DFT results

crystal	symmetry	theory	result
Ti2CoTe4	C2/m	r2SCAN	states at the Fermi level per eV per atom of its element (Co 3d) 0.21; states at the Fermi level per eV per atom of its element (Ti 3d) 1.34; states at the Fermi level per eV per atom of its element (Te 5s) 0.017; states at the Fermi level per eV per atom of its element (Te 5p) 0.17
ordered Zr0.75Ti0.25Zn2	R3m	r2SCAN	states at the Fermi level per eV per atom of its element (Zr 4d) 0.80; states at the Fermi level per eV per atom of its element (Ti 3d) 0.88; states at the Fermi level per eV per atom of its element (Zn 3d) 0.013
NiYSiC	P4/nmm	r2SCAN	bulk modulus 146 GPa
Cd2PaNpO8	Cmmm	r²SCAN+SOC	valence spin splitting 0.00 meV; valence spin splitting coefficient α 0.00 eV Å; conduction spin splitting 0.00 meV; conduction spin splitting coefficient α 0.00 eV Å
CaLaAg2	Fm-3m	r2SCAN	volume 26 Å³/atom
Ni5Se4O12Br2	P-1	r²SCAN+U	electrons per atom (filled shells, O 2p) 5.0; band centre from the valence band top (filled shells, O 2p) -3.27 eV
C10H20Cl2N2O2Si2	P21/c	r²SCAN+rVV10	hole mass (at 6° from a) 2.2 m_e; hole mass (at 6° from the normal to the ab plane) 5.4 m_e; hole mass (along b) 8.5 m_e
AuNiMn	Imm2	r2SCAN	formation energy -0.2 eV/atom